Compound	Case	Theory	Remark	Isotropic hyperfine interaction constant of the ¹⁷O nucleus [MHz]	Smallest-magnitude principal component of the oxygen-17 hyperfine interaction [MHz]	Principal ¹⁷O hyperfine coupling constant of intermediate magnitude [MHz]	Principal value of A(¹⁷O) with the largest magnitude [MHz]
amorphous phase of InGaZnO4 (270 K/ps quench)	O atom (neighbours Ga at 1.82 Å (which has 3 O), Ga at 1.84 Å (4 O), Zn at 1.99 Å (4 O); 3.02 Å from the defect) at an O vacancy (charge +1; the missing O was bonded to 1 In, 1 Ga and 1 Zn; nearest metals Zn at 1.7 Å, Ga at 2.1 Å, In at 2.5 Å, Ga at 3.2 Å and Ga at 3.5 Å)	LAK on r2SCAN geometries	not checked against measurements; a learned potential made the glass; this form is never the stable one in HSE06	-22.2	-11.1	-11.3	-44.3
amorphous In-Ga-Zn-O (In:Ga:Zn = 2:1:2)	O atom (neighbours Zn at 2.05 Å (which has 4 O), In at 2.16 Å (5 O), In at 2.28 Å (5 O), In at 2.38 Å (5 O); 2.35 Å from the defect) with the most spin in its sphere at interstitial H (charge 0; as H on metal; nearest metals Zn at 1.7 Å, In at 2.0 Å, Zn at 3.1 Å, In at 3.2 Å and Ga at 3.3 Å)	HSE06 on r2SCAN geometries	a learned potential made the glass; the structure isn't a minimum in HSE06; this form is never the stable one in HSE06	-29.0	8.0	9.0	-104
amorphous In-Ga-Zn-O (In:Ga:Zn = 1:1:2)	O atom (neighbours Ga at 1.91 Å (which has 4 O), Zn at 1.93 Å (3 O), Zn at 2.17 Å (4 O), In at 2.58 Å (6 O); 2.42 Å from the defect) at interstitial H (charge 0; as H on metal; nearest metals Zn at 1.8 Å, Zn at 1.8 Å, Ga at 2.5 Å, Zn at 2.9 Å and Zn at 3.0 Å)	r²SCAN	a learned potential made the glass; the structure isn't a minimum in HSE06; this form is never the stable one in HSE06	-33.9	-15.4	-15.6	-70.8
amorphous Ga-Zn mixed oxide with a molar Ga-to-Zn ratio of 1:2	O atom (neighbours Ga at 1.83 Å (which has 4 O), Zn at 1.87 Å (3 O), Zn at 1.97 Å (4 O); 2.94 Å from the defect) at an O vacancy (charge +1; the missing O was bonded to 1 Ga and 2 Zn; nearest metals Zn at 1.6 Å, Ga at 1.8 Å, Zn at 2.4 Å, Ga at 3.2 Å and Zn at 3.4 Å)	r²SCAN	not checked against measurements; a learned potential made the glass; this form is never the stable one in HSE06	-25.5	-10.0	-10.3	-56.2
amorphous In-Zn oxide (In:Zn = 1:1)	O atom (neighbours Zn at 1.98 Å (which has 5 O), Zn at 2.02 Å (4 O), Zn at 2.02 Å (4 O), In at 2.16 Å (5 O); 2.42 Å from the defect) at interstitial H (charge 0; as H on metal; nearest metals Zn at 1.7 Å, In at 2.1 Å, In at 2.4 Å, In at 3.0 Å and In at 3.3 Å)	HSE06 on r2SCAN geometries	a learned potential made the glass; the structure isn't a minimum in HSE06; this form is never the stable one in HSE06	-25.8	-0.1	0.1	-77.4
amorphous Ga-Zn mixed oxide with a molar Ga-to-Zn ratio of 1:1	O atom (neighbours Ga at 1.84 Å (which has 4 O), Ga at 1.87 Å (3 O), Zn at 1.96 Å (3 O); 3.02 Å from the defect) at an O vacancy holding two H (charge +1; as H2; the missing O was bonded to 2 Ga and 2 Zn; nearest metals Ga at 1.9 Å, Zn at 2.4 Å, Zn at 3.0 Å, Zn at 3.0 Å and Ga at 3.1 Å)	LAK on r2SCAN geometries	not checked against measurements; a learned potential made the glass; this form is never the stable one in HSE06	-153	-143	-143	-173
amorphous In-Ga-Zn-O (In:Ga:Zn = 1:2:1)	O atom (neighbours Zn at 1.97 Å (which has 4 O), Ga at 1.99 Å (3 O), In at 2.11 Å (6 O), In at 2.43 Å (6 O); 3.01 Å from the defect) at an O vacancy (charge +1; the missing O was bonded to 3 Ga; nearest metals Ga at 1.7 Å, Ga at 2.7 Å, Ga at 3.2 Å, Zn at 3.3 Å and Zn at 3.4 Å)	r²SCAN	not checked against measurements; a learned potential made the glass; this form is never the stable one in HSE06	-92.0	-83.0	-84.0	-109
amorphous Ga-Zn mixed oxide with a molar Ga-to-Zn ratio of 5:1	O atom (neighbours Ga at 1.81 Å (which has 5 O), Ga at 1.81 Å (4 O), Ga at 2.28 Å (4 O); 4.45 Å from the defect) at an O vacancy holding one H (charge 0; as H on metal; the missing O was bonded to 3 Ga; nearest metals Ga at 1.8 Å, Ga at 1.9 Å, Ga at 2.3 Å, Ga at 2.9 Å and Ga at 3.3 Å)	HSE06 on r2SCAN geometries	not checked against measurements; a learned potential made the glass; this form is never the stable one in HSE06	-37.5	-29.3	-29.4	-53.8
amorphous In-Ga-Zn-O (In:Ga:Zn = 2:2:1)	O atom (neighbours Ga at 1.88 Å (which has 4 O), Ga at 1.90 Å (5 O), Zn at 2.03 Å (5 O); H at 2.10 Å; 2.1 Å from the defect) at interstitial H (charge 0; as H on metal; nearest metals Zn at 1.7 Å, Ga at 1.9 Å, In at 2.9 Å, Ga at 3.1 Å and In at 3.1 Å)	LAK on r2SCAN geometries	a learned potential made the glass; the structure isn't a minimum in HSE06; this form is never the stable one in HSE06	-58.0	-30.0	-31.0	-112
amorphous In-Ga-Zn-O (In:Ga:Zn = 2:1:1)	O atom (neighbours Ga at 1.97 Å (which has 5 O), Zn at 1.97 Å (4 O), In at 2.07 Å (4 O), In at 2.56 Å (4 O); 2.75 Å from the defect) at an O vacancy (charge +1; the missing O was bonded to 3 In and 1 Zn; nearest metals Zn at 1.9 Å, In at 2.0 Å, In at 2.4 Å, In at 2.7 Å and Zn at 3.5 Å)	LAK on r2SCAN geometries	not checked against measurements; a learned potential made the glass; this form is never the stable one in HSE06	-47.8	-35.0	-35.0	-73.5
amorphous In-Ga-Zn-O (In:Ga:Zn = 5:1:6)	O atom (neighbours Ga at 1.89 Å (which has 3 O), Zn at 1.99 Å (4 O), Zn at 2.02 Å (4 O), Zn at 2.11 Å (4 O); 3.04 Å from the defect) at an O vacancy (charge +1; the missing O was bonded to 1 In, 1 Ga and 1 Zn; nearest metals Ga at 1.8 Å, Zn at 2.1 Å, In at 2.4 Å, Zn at 3.3 Å and Zn at 3.8 Å)	r²SCAN	not checked against measurements; a learned potential made the glass; it may ionize in a larger cell; this form is never the stable one in HSE06	-67.4	-55.8	-56.1	-90.3
amorphous In-Ga oxide (In:Ga = 1:5)	O atom (neighbours Ga at 1.86 Å (which has 4 O), Ga at 1.87 Å (3 O), Ga at 1.99 Å (4 O); 3.68 Å from the defect) at an O vacancy holding one H (charge 0; as H on metal; the missing O was bonded to 1 In and 2 Ga; nearest metals In at 1.9 Å, Ga at 2.0 Å, Ga at 2.3 Å, Ga at 3.2 Å and Ga at 3.6 Å)	r²SCAN	not checked against measurements; a learned potential made the glass; this form is never the stable one in HSE06	-78.0	-61.0	-62.0	-111